Calculated properties

With r2SCAN, we obtain for Ga_Ni in CrB-type NiB (1 of 12 replaced) a lattice constant a of 2.982 Å, a lattice constant b of 7.342 Å, a lattice constant c of 2.971 Å, a mean distance from the doped site to its 7 nearest neighbours of 2.254 Å and a change in volume per atom of 2.984 %.
With r2SCAN, we obtain for Pb4AsI5 (C2/m) a volume of 40.3 Å³/atom.
Calculations on Cu3Co2Pt4 (C2/m) with r2SCAN yield a density of states within about 0.4 eV of the Fermi level of 0.578 states/eV per atom, a spin polarisation near the Fermi level of -39.23 % and a largest spin moment on one atom of 2.165 μB.
Calculations on intermetallic MoRh2 (Pnma) with PBEsol yield a density of states within about 0.4 eV of the Fermi level of 0.679 states/eV per atom.
With PBEsol, we obtain for a thin (100)-oriented layer of intermetallic ScAgGa (~9 Å thick ({11-20} of the parent hexagonal lattice), outermost Ag replaced by Au) a work function of 4.50 eV.
With HSE06, we obtain for a neutral As vacancy in Sc2AsSe (P4/mmm) (32-atom cell) a density of states within about 0.4 eV of the Fermi level of 0.359 states/eV per atom.
Calculations on the (010) surface of LiSeAsS (Cm) (13.2 Å film) with HSE06 yield an electron affinity of 4.45 eV.
With HLE17, we obtain for Nb3Ir (Pm-3n) a density of states within about 0.4 eV of the Fermi level of 0.953 states/eV per atom.
With PBEsol, we obtain for the (010) surface of BaLaCuS3 (P21/m) (4.1 Å film) an electron affinity of 2.44 eV.
With HSE06, we obtain for vanadium aluminum selenide (V4AlSe8) (F-43m) (remark: doubtful) a calculated band gap of 0.49 eV.
With HSE06, we obtain for Bi_Ge in titanium germanide (Ti5Ge3) (P-31m) (1 of 18 replaced) a substitution energy of 1.95 eV.
Calculations on manganese nickel fluoride (MnNiF6) (R-3) with HSE06 yield a largest spin moment on one atom of 2.728 μB.
With r2SCAN, we obtain for Cd_Al (site 1 of 2) in barium aluminum tantalum oxide (Ba2AlTaO6) (R-3m) (1 of 4 replaced) a calculated widest gap near the Fermi level of 3.750 eV and a calculated gap between filled and empty levels of 0.000 eV.
With MS-B86bl, we obtain for an intermetallic CoIn5(100) slab (I4/mcm) (3.5 Å slab) (remark: doubtful: it includes the strain energy of another functional's geometry) a surface energy of 0.58 J/m2.
With PET-OMat-S (machine-learned potential), we obtain for niobium molybdenum nitride (Nb3MoN4) (P-6m2) an elastic constant C44 of 176.8 GPa and a Poisson's ratio (Hill average) of 0.279.
Calculations on intermetallic Ba3Au3Ag2 (Cmcm) with HSE03 yield a density of states within about 0.4 eV of the Fermi level of 0.410 states/eV per atom.
With HSE06, we obtain for Sc substituting for Ca (site 1 of 2) in two-layer pseudowollastonite (CaSiO3) (C2/c) (1 in 6) a calculated widest gap near the Fermi level of 5.414 eV, a calculated gap between filled and empty levels of 1.056 eV, a net spin moment of the cell of 1 μB and a largest spin moment on one atom of 0.625 μB.
With r2SCAN+SOC, we obtain for a (110) slab of tantalum niobium tungsten carbide (Ta2NbWC4) (P4mm) (6.6 Å slab) a density of states within about 0.2 eV of the Fermi level of 0.394 states/eV per atom.
With r2SCAN, we obtain for neutral V_N (site 3 of 8) in indium aluminum nitride (InAl3N4) (Pm) (vs. pure elements, 32 atoms/cell) a formation energy of 3.95 eV.
Calculations on a neutral C vacancy in Sn3Ge4C (P3m1) (32-atom cell) with HSE06 yield a density of states within about 0.4 eV of the Fermi level of 0.180 states/eV per atom.
Calculations on Ag_Au (14-fold site) in intermetallic BaAu8Cu4 (C2/m) (1 of 16 replaced) with r2SCAN yield a density of states within about 0.4 eV of the Fermi level of 0.242 states/eV per atom.
With optPBE-vdW, we obtain for the (010) surface of Fe2Pd7 (Fmmm) (11.3 Å film) a density of states within about 0.2 eV of the Fermi level of 0.897 states/eV per atom, a spin polarisation near the Fermi level of -51.10 % and a largest spin moment on one atom of 3.226 μB.
With N12, we obtain for intermetallic Sc4Pd2AgIn (R-3m) (remark: doubtful: it includes the strain energy of another functional's geometry) a formation energy of -0.53 eV/atom.
Calculations on Sr2CdPAs (Cmc21) with LDA yield a hole mass (harmonic mean over directions) of 0.246 m_e.